First-principles data

low-density a-InGaZnO₄ (ρ = 5.24 g/cm³), O atom (bonded to 1 In, 2 Ga and 1 Zn; 2.86 Å from the defect) at interstitial H (charge -1; as H on metal; nearest metals In at 1.8 Å, Zn at 2.7 Å, Zn at 2.7 Å, Ga at 2.9 Å and Ga at 3.3 Å); r2SCAN meta-GGA (remark: not checked against measurements; a learned potential made the glass; usually not the lowest form at this charge; without the cell's charged background, about 0.2 eV higher per unit of positive charge; with the core hole its sign may differ); initial-state O 1s core-level shift (CLS) from the mean O binding energy in the defect-free film: 0.56 eV; defect-induced initial-state shift in the O 1s binding energy of the same atom: -0.45 eV